Computed values

Compound, Space group, Method, Remark, Result
AgMnF₄, #14, r2SCAN+U, without LO-TO splitting, highest phonon wavenumber at q = 0 (without LO–TO splitting) 591 cm-1
Pd3S, Cmcm, DFT-r2SCAN, -, energy below which phonons contribute half of the electrical resistivity at 77 K 9.1 meV